First-principles data

r²SCAN+rVV10 predicts that Mg2SiSe4 (Pnma) has a density of 4.03 g/cm³, an energy above competing phases of -26 meV/atom and a cohesive energy of 3.83 eV/atom.